First-principles data

formula & space group & functional & result \\
\hline
InAlSeS2 & No. 36 & r2SCAN+rVV10 & free path beyond which half of the heat is carried at 300 K by the Boltzmann equation in r2SCAN 70.5 nm \\
Hf3PtC & No. 63 & r2SCAN & free path beyond which half of the heat is carried at 300 K by the Boltzmann equation in r2SCAN 26.4 nm; share of the heat-carrying phonons' scattering that is by four-phonon collisions at 300 K by the Boltzmann equation in r2SCAN 7.7 % \\
ZnMnTi2O6 & No. 146 & r2SCAN & free path beyond which half of the heat is carried at 300 K by the Boltzmann equation in r2SCAN 37.6 nm; share of the heat-carrying phonons' scattering that is by four-phonon collisions at 300 K by the Boltzmann equation in r2SCAN 11.4 % \\
TlCrSnS4 & No. 6 & r2SCAN+rVV10 & free path beyond which half of the heat is carried at 300 K by the Boltzmann equation in r2SCAN 11.9 nm; share of the heat-carrying phonons' scattering that is by four-phonon collisions at 300 K by the Boltzmann equation in r2SCAN 11.5 % \\
Y4C7 & No. 14 & r2SCAN & free path beyond which half of the heat is carried at 300 K by the Boltzmann equation in r2SCAN 42.2 nm; share of the heat-carrying phonons' scattering that is by four-phonon collisions at 300 K by the Boltzmann equation in r2SCAN 6.2 % \\
GdAsTe & No. 62 & r2SCAN & free path beyond which half of the heat is carried at 300 K by the Boltzmann equation in r2SCAN 27.2 nm; share of the heat-carrying phonons' scattering that is by four-phonon collisions at 300 K by the Boltzmann equation in r2SCAN 5.4 %; rise in the lattice thermal conductivity in r2SCAN at 300 K with one isotope of each element 2.22 % \\
Nd2GaSe & No. 63 & r2SCAN+rVV10 & free path beyond which half of the heat is carried at 300 K by the Boltzmann equation in r2SCAN 48.1 nm; share of the heat-carrying phonons' scattering that is by four-phonon collisions at 300 K by the Boltzmann equation in r2SCAN 7.7 % \\
ScP5O14 & No. 62 & r2SCAN & free path beyond which half of the heat is carried at 300 K by the Boltzmann equation in r2SCAN 8.7 nm; mean lattice thermal conductivity with one isotope of each element at 300 K by the Boltzmann equation in r2SCAN 2.11 W/(m K); share of the heat-carrying phonons' scattering that is by four-phonon collisions at 300 K by the Boltzmann equation in r2SCAN 13.4 % \\
Si2Te3 (disilicon tritelluride) & No. 162 & r2SCAN+rVV10 & free path beyond which half of the heat is carried at 300 K by the Boltzmann equation in r2SCAN 48.4 nm; share of the heat-carrying phonons' scattering that is by four-phonon collisions at 300 K by the Boltzmann equation in r2SCAN 4.8 % \\
perovskite gadolinium orthogallate & - & r2SCAN & free path beyond which half of the heat is carried at 300 K by the Boltzmann equation in r2SCAN 59.2 nm; share of the heat-carrying phonons' scattering that is by four-phonon collisions at 300 K by the Boltzmann equation in r2SCAN 5.8 % \\
Gd4AsSe3 & No. 139 & r2SCAN & free path beyond which half of the heat is carried at 300 K by the Boltzmann equation in r2SCAN 343.0 nm; share of the heat-carrying phonons' scattering that is by four-phonon collisions at 300 K by the Boltzmann equation in r2SCAN 13.5 % \\
Hf2InN & No. 194 & r2SCAN & free path beyond which half of the heat is carried at 300 K by the Boltzmann equation in r2SCAN 41.6 nm; share of the heat-carrying phonons' scattering that is by four-phonon collisions at 300 K by the Boltzmann equation in r2SCAN 13.1 %; rise in the lattice thermal conductivity in r2SCAN at 300 K with one isotope of each element 5.65 % \\
Sc2IrO6 & No. 136 & r2SCAN & free path beyond which half of the heat is carried at 300 K by the Boltzmann equation in r2SCAN 66.0 nm; share of the heat-carrying phonons' scattering that is by four-phonon collisions at 300 K by the Boltzmann equation in r2SCAN 4.1 % \\
Sc3BO6 & No. 36 & r2SCAN & free path beyond which half of the heat is carried at 300 K by the Boltzmann equation in r2SCAN 25.8 nm; mean lattice thermal conductivity with one isotope of each element at 300 K by the Boltzmann equation in r2SCAN 5.93 W/(m K); share of the heat-carrying phonons' scattering that is by four-phonon collisions at 300 K by the Boltzmann equation in r2SCAN 6.2 % \\
CuSbS & No. 62 & r2SCAN & free path beyond which half of the heat is carried at 300 K by the Boltzmann equation in r2SCAN 62.6 nm; share of the heat-carrying phonons' scattering that is by four-phonon collisions at 300 K by the Boltzmann equation in r2SCAN 15.9 % \\
Y5AuTe4 & No. 87 & r2SCAN & free path beyond which half of the heat is carried at 300 K by the Boltzmann equation in r2SCAN 25.7 nm; share of the heat-carrying phonons' scattering that is by four-phonon collisions at 300 K by the Boltzmann equation in r2SCAN 11.1 %; rise in the lattice thermal conductivity in r2SCAN at 300 K with one isotope of each element 1.55 % \\